First-principles data

We ran rev-vdW-DF2 on cyclo[CH(O)CHCHCHCH] adsorbed on Rh(211) and found that its shortest O-Rh distance (adsorbate O, surface Rh) is 1.98 Å, its shortest C-Rh distance (adsorbate C, surface Rh) is 2.14 Å, its d_O–C of the adsorbed species is 1.41 Å and its d_max(C-C) within the adsorbate is 1.54 Å.